DFT results

La$_5$Zn$_5$Ga$_2$ in C2/m, #12 was studied in r2SCAN, where its La 5d partial density of states at the Fermi level per eV per La atom equals 1.35, its La 4f partial density of states at the Fermi level per eV per La atom equals 0.11, its Zn 3d partial density of states at the Fermi level per eV per Zn atom equals 0.012, its Ga 4s partial density of states at the Fermi level per eV per Ga atom equals 0.020 and its Ga 4p partial density of states at the Fermi level per eV per Ga atom equals 0.40.

AgAu$_2$O$_4$ in I4$_1$/a, #88 was studied in r2SCAN, where its effective density of states for holes at room temperature equals 2e+20 cm^-3, its valence-band separation E$_{v1}$ − E$_{v2}$ within the VBM spin channel equals 0.14 eV and its separation of the valence-band edges of the two spin channels equals 0.25 eV.

Within r2SCAN, Li4TiO4 in Cmcm is found to have a Pugh's ratio B/G of 1.89, a longitudinal speed of sound of 7.51 km s⁻¹, a sound velocity v$_T$ (shear mode) of 4.19 km s⁻¹, an average sound velocity of 4.66 km s⁻¹, a characteristic Debye temperature Θ of 647 K and a minimum phonon thermal conductivity of 1.9 W/(m K).

β-ferrous selenide in P4/nmm, #129 was studied in r2SCAN+rVV10, where its elastic shear modulus equals 19.1 GPa, its modulus of elasticity in tension equals 46.9 GPa, its Poisson coefficient equals 0.23, its calculated density equals 5.33 g/cm3, its bulk modulus −V(∂P/∂V) equals 24.9 GPa and its universal anisotropy index A^U equals 1.7. As measured, FeSe (P4/nmm) has a density of 6.7 g/cm³ (300 K) and a bulk modulus of 31 GPa (high-resolution neutron powder diffraction).

AuNa₃Te₂ in R3̄c, #167 was studied in r2SCAN+rVV10, where its electron effective mass m$_n$* (density of states) equals 0.86 m_0, its effective conduction band density of states (300 K) equals 2e+19 cm^-3, its energy separation to the next conduction band equals 0.19 eV, its m$_h$* equals 0.94 m_0, its effective hole mass for density of states calculations equals 2.3 m_0 and its effective density of states for holes at room temperature equals 8.8e+19 cm^-3.

Within r2SCAN+rVV10, RbAgReBr$_6$ in P$\bar{3}$1c, #163 is found to have a Re–Br nearest-neighbor distance of 2.52 Å, an Ag–Br nearest-neighbor distance of 2.85 Å and a Rb–Br nearest-neighbor distance of 3.35 Å.

Within r2SCAN, Zr$_6$MnS$_2$ in P$\bar{6}$2m, #189 is found to have a maximum spin moment within an atomic sphere of 2.39 Bohr magnetons.

Within r2SCAN, Y$_3$Co$_2$Ga in P4/mmm, #123 is found to have a maximum spin moment within an atomic sphere of 1.48 Bohr magnetons.

Within r2SCAN, IrAl$_2$ in Pnma, #62 is found to have a 400–700 nm absorption cross section per volume of a sphere in water in the small-particle limit of 13 μm²/μm³ and a 700–1350 nm absorption cross section per volume of a sphere in water in the small-particle limit of 6.6 μm²/μm³.

MgNi2RuC in P4/mmm was studied in r2SCAN, where its Ni 3d partial density of states at the Fermi level per eV per Ni atom equals 0.19, its Ru 4d partial density of states at the Fermi level per eV per Ru atom equals 0.13 and its C 2p partial density of states at the Fermi level per eV per C atom equals 0.053.

BaCuPuO$_5$ in C2/c, #15 was studied in r2SCAN+U, where its atomic volume equals 15 A^3/atom.

Within r2SCAN, CaCuZn in Pmma, #51 is found to have an ε$_1$ at 633 nm of -12 and an imaginary part of the dielectric constant at a wavelength of 633 nm of 6.1.

ZnIn2CrO6 in P1 was studied in r2SCAN+U, where its Cr–O nearest-neighbor distance equals 1.81 Å, its Zn–O nearest-neighbor distance equals 1.97 Å and its In–O nearest-neighbor distance equals 2.10 Å.

Pd14ZnAs in Amm2 was studied in r2SCAN, where its electric field gradient V$_{zz}$ at Zn equals -3.26 ×10²¹ V/m², its EFG asymmetry (Zn) equals 0.75, its abs(C$_Q$) for Zn equals 9.62 MHz, its position of the highest-frequency peak in the zinc NQR spectrum equals 2.65 MHz, its electric field gradient V$_{zz}$ at As equals -5.62 ×10²¹ V/m² and its EFG asymmetry (As) equals 0.04.

Al2(SO4)(OH)3Cl·6H2O in C2/c was studied in r2SCAN+rVV10, where its elastic stiffness constant C$_{44}$ equals 24.4 GPa, its elastic stiffness constant C$_{55}$ equals 19.4 GPa, its elastic stiffness constant C$_{66}$ equals 13.5 GPa, its elastic stiffness constant C$_{15}$ equals 0.9 GPa, its elastic stiffness constant C$_{25}$ equals 5.8 GPa and its elastic stiffness constant C$_{35}$ equals 16.3 GPa.

SrPbMn2Cl8 in I-4m2 was studied in r2SCAN+U+rVV10, where its effective density of states for holes at room temperature equals 7.9e+19 cm^-3, its valence-band separation E$_{v1}$ − E$_{v2}$ within the VBM spin channel equals 0.27 eV and its separation of the valence-band edges of the two spin channels equals 0.31 eV.